Computed values

With DFT (r2SCAN), we obtain for an O atom (bonded to 2 In and 1 Zn; 3.16 Å from the defect) at interstitial H (charge +1; as a hydroxyl; nearest metals Ga at 2.5 Å, Ga at 2.6 Å, In at 2.6 Å, In at 2.7 Å and In at 2.7 Å) in non-crystalline InGaZnO4 formed by cooling at 3 kelvin per picosecond (remark: not checked against measurements; a learned potential made the glass; without the cell's charged background, about 0.2 eV higher per unit of positive charge; with the core hole its sign may differ) an initial-state O 1s core-level shift (CLS) from the mean O binding energy in the defect-free film of -0.49 eV and an O 1s binding energy shift without final-state effects, relative to the same atom in the absence of the defect of -0.03 eV.